A Ga atom (neighbours O at 1.84, 1.85 and 1.86 Å; H at 1.62 Å; nearest metal Zn at 2.97 Å; 1.62 Å from the defect) at an O vacancy holding one H (charge 0; as H on metal; the missing O was bonded to 2 In and 1 Ga; nearest metals In at 1.9 Å, Ga at 2.0 Å, In at 2.2 Å, Zn at 3.9 Å and Zn at 3.9 Å) in reduced-density amorphous InGaZnO4 (ρ = 5.53 g cm⁻³) was studied in LAK on r2SCAN geometries (remark: not checked against measurements; a learned potential made the glass; the isotropic part lacks core polarization; this form is never the stable one in HSE06), where its ⁶⁹Ga isotropic HFC constant equals 165 MHz, its smallest-magnitude principal value of the ⁶⁹Ga hyperfine tensor equals 150 MHz, its ⁶⁹Ga hyperfine principal value (intermediate in magnitude) equals 151 MHz and its gallium-69 principal hyperfine parameter A of largest magnitude equals 194 MHz.
Within LAK on r2SCAN geometries, a Ga atom (neighbours O at 1.85, 1.88, 1.91, 1.95 and 2.03 Å; nearest metal Ga at 2.85 Å; 5.25 Å from the defect) at an O vacancy holding one H (charge 0; as H on metal; the missing O was bonded to 3 Ga; nearest metals Ga at 1.8 Å, Ga at 2.2 Å, Ga at 2.2 Å, Ga at 3.0 Å and Ga at 3.2 Å) in Ga2O3 with an amorphous structure (remark: not checked against measurements; a learned potential made the glass; the isotropic part lacks core polarization; this form is never the stable one in HSE06) is found to have a ⁶⁹Ga isotropic HFC constant of 54.5 MHz, a smallest-magnitude principal value of the ⁶⁹Ga hyperfine tensor of 52.5 MHz, a ⁶⁹Ga hyperfine principal value (intermediate in magnitude) of 52.6 MHz and a gallium-69 principal hyperfine parameter A of largest magnitude of 58.4 MHz.